layered hexagonal GaN doped with 16.7 cat% Lu, held flat, wz (0001) in-plane lattice, ε∥ = +3%, 1 SQS, Ga40Lu8N48
functional: r2SCAN+rVV10
volume per cation site: 23.36 Å³
c/a ratio: 1.418
mean in-plane stress (positive if tensile): -4.7 GPa